Calculated properties

Q: What does PBEsol on rescaled r2SCAN geometries give for an added hydrogen atom in amorphous Ti35Si22N43 (avg. over cells, w/o ZPE) (remark: not checked against measurements; for H in metallic glasses such barriers are mostly above the measured ones; a learned potential made the glass)?
A: The activation energy for permeation per atom relative to H2 gas is 0.83 eV and the activation barrier for diffusion is 1.27 eV.

Q: What does PBEsol + Boltzmann transport with a constant mean free path give for RuScGe in P-62m (r²SCAN geometry) (remark: the same calculation in r2SCAN missed its lab check; the mean Hall coefficient's sign depends on the scattering that is assumed; so anisotropic that a polycrystal's value can lie far from the mean; numerically unsure, as it hardly conducts in one direction)?
A: The apparent carrier density 1/(e·abs(⟨R_H⟩)) at 295 K is 0.540 ×10²² cm⁻³.

Task: estimate the transition-state theory on HSE06-D3(BJ)//r2SCAN+rVV10 (no better than guessing on published processes) result for the initial uptake of BCl3 with no inhibitor on Si0.5Ge0.5(100)-(2×1), with one Cl on each dimer atom versus amorphous SiO2 with 4.1 OH per nm² (p_precursor = 10 Pa) (remark: r2SCAN+rVV10 missed its lab check on sticking probabilities; first steps on ideal surfaces, not a film's selectivity; one patch of a glass that a learned potential made; the limits are for a further step that takes 1 s or no time; the slab has a lower form; this approach missed its lab check on selectivity).
Answer: lower bound on log10 S at 400 °C (S being the uptake rate on Cl-terminated SiGe divided by that on SiO2) -23.6, lower bound on log10 S at 500 °C (S being the uptake rate on Cl-terminated SiGe divided by that on SiO2) -22.3, lower bound on log10 S at 600 °C (S being the uptake rate on Cl-terminated SiGe divided by that on SiO2) -21.2, upper bound on the base-10 logarithm of the ratio of the uptake rate on chlorine-passivated SiGe to that on SiO2 at 400 °C -15.6, upper bound on the base-10 logarithm of the ratio of the uptake rate on chlorine-passivated SiGe to that on SiO2 at 500 °C -13.6 and upper bound on the base-10 logarithm of the ratio of the uptake rate on chlorine-passivated SiGe to that on SiO2 at 600 °C -12.0

Task: estimate the r2SCAN meta-GGA result for O-vacancy defect in an a-Ga-Zn-O film composition of Ga:Zn = 2:1 (atomic) (168-atom supercell, sample 6, E_F at the CBM, referenced to ½O2) (remark: a learned potential made the glass; not checked against measurements).
Answer: sum of the lowest formation energy and the long-range migration barrier, charge +2 4.70 eV